Computed values

Calculations on La3Ni2Cu3 [P-62m] with r2SCAN yield a V/N of 22 Å³ per atom.

Calculations on Cs2NaSb [Fm-3m] with r²SCAN+rVV10 yield a V/N of 46 Å³ per atom.

With r2SCAN, we obtain for B13C2 [R-3m] a V/N of 7 Å³ per atom.

With r2SCAN, we obtain for Bi2O5 [C2/c] a V/N of 13 Å³ per atom.